Compound	Symmetry	Functional	Result
Zr₂IrGa	P2₁/m, no. 11	DFT-r2SCAN	imaginary part of the dielectric constant due to interband transitions at 3 eV 15; imaginary part of the dielectric constant due to interband transitions at 5 eV 11
C₁₀H₆Cl₄CuF₂N₂	P-1, no. 2	r²SCAN+rVV10	density-of-states mass of conduction electrons 20 m0; 300 K effective density of conduction-band states NC 2.2e+21 cm^-3; spacing of the two lowest conduction bands in the spin channel of the CBM 1.31 eV; hole effective mass 33 m0; mdh* 12 m0; effective density of states at the valence band edge at 300 K 1e+21 cm^-3
Zr4Rh3Pt	Pm	DFT-r2SCAN	bulk resistivity times mean free path along the axis where the product is largest 19.2 ×10⁻¹⁶ Ω m²
Cs₂ZnNiF₆	R-3m, no. 166	r²SCAN+U	formation enthalpy -2.7 eV per atom